Calculated properties

two-atom system of uncharged He and Si in free space, lowest-energy electronic solution found, vs. two non-interacting atoms by scalar-relativistic ωB97M-V (remark: not checked against measurements) -> E_int at R = 2 Å 0.213 eV, E_int at R = 2.2 Å 0.095 eV, E_int at R = 2.4 Å 0.035 eV, E_int at R = 2.6 Å 0.006 eV
amorphous SiBCN with 8% H (modelled as Si28B24N54C8H10), one H2O molecule, at one cell's bottleneck, centred 1.7 Å from the nearest atom of the undisturbed glass, closest contact O to B 1.63 Å by rev-vdW-DF2 on r2SCAN+rVV10 geometries (remark: not checked against measurements; the glass is a bond-switching model; for the intact gas, which may also react with the glass; the gas only turns or shifts at the saddle) -> permeation activation energy EP (maximum along the most favorable pathway through the glass, measured from the free gas) 0.33 eV, overall diffusion barrier along the optimal minimum-energy path (MEP) through the glass, referenced to the lowest-energy site 1.44 eV